Ru in Fm-3m, #225, uniaxial deformation normal to the (110) planes, Poisson effect suppressed; DFT (PBEsol) (remark: past the first instability in r2SCAN); true stress σ at a tensile strain of 24% 55.0 GPa; true stress σ at a tensile strain of 27% 53.7 GPa
PtAl2 in Fm-3m, #225, C1 (fluorite) structure, fully relaxed tensile deformation in the [211] direction; DFT (r2SCAN) (remark: past the first instability in r2SCAN); true stress σ at a tensile strain of 7.5% 7.67 GPa; true stress σ at a tensile strain of 8.1% 7.94 GPa; true stress σ at a tensile strain of 8.8% 7.82 GPa; true stress σ at a tensile strain of 10% 4.75 GPa
Mo in Im-3m, ordered alloy with Be on 1 of 16 Mo sites, neutral Mo15Be cell of symmetry Pm-3m, in tension along [100], other stresses relaxed; DFT (r2SCAN); true stress σ at a tensile strain of 13.8% 26.5 GPa; true stress σ at a tensile strain of 15% 25.5 GPa
BaSnO3 in Pm-3m, #221, cubic perovskite phase, loaded in tension along [111] under uniaxial-stress conditions; DFT (PBEsol); true stress σ at a tensile strain of 1% 2.30 GPa; true stress σ at a tensile strain of 2.5% 5.59 GPa; true stress σ at a tensile strain of 5% 10.6 GPa; true stress σ at a tensile strain of 7.5% 15.1 GPa; true stress σ at a tensile strain of 10% 18.9 GPa
Cu in Fm-3m, #225, ordered alloy formed by replacing 1 out of every 16 Cu atoms with Ni, neutral Im-3m Cu15Ni cell, [110] uniaxial tensile loading, all other stresses relaxed to zero; RPBE; true stress σ at a tensile strain of 1% 1.26 GPa; true stress σ at a tensile strain of 2.5% 2.71 GPa; true stress σ at a tensile strain of 5% 4.22 GPa; true stress σ at a tensile strain of 6.2% 4.56 GPa; true stress σ at a tensile strain of 6.9% 4.65 GPa; true stress σ at a tensile strain of 7.5% 4.75 GPa
Ta in Im-3m, in tension along [111], other stresses relaxed; DFT (PBEsol) (remark: past the first instability in r2SCAN); true stress σ at a tensile strain of 20% 22.4 GPa